{"compound": "tetragonal HfV2H4", "space_group": "No. 88", "method": "r2SCAN", "shear modulus [GPa]": 75, "Young's modulus [GPa]": 198}
{"compound": "wurtz-stannite Cu2MnSiSe4", "method": "r2SCAN", "bulk modulus [GPa]": 67}
{"compound": "chalcopyrite MgSiP2", "space_group": "I-42d", "method": "r2SCAN", "bulk modulus [GPa]": 79}
{"compound": "hexagonal Gd3Ni7B2", "space_group": "No. 194", "method": "r2SCAN", "density [g/cm³]": 9.44, "energy above competing phases [meV/atom]": -14, "cohesive energy [eV/atom]": 5.19, "states at Fermi level [per eV per atom]": 0.42}